First-principles data

crystal  space group  system  functional  remark  result
thortveitite-type calcium pyroarsenate  -  Sn_As defect, site fraction 1/6  DD-RSH-CAM  doubtful  theoretical largest Eg near the Fermi energy 5.801 eV
Mg2Ga3AlO8  C2/m  -  HISS  -  theoretical largest Eg near the Fermi energy 6.040 eV; theoretical energy of the lowest unoccupied state relative to the highest occupied state 6.040 eV